r2SCAN+rVV10 run on one gallium atom on an unsupported 1T-SnS2 monolayer with two sulfur vacancies, one on each side, at the closest possible distance, at the site where it adsorbs (remark: the spin state depends on the k-mesh) finished: Ga magnetic moment (Hirshfeld) = 0.06 μ_B, total spin moment of the cell = 1 μ_B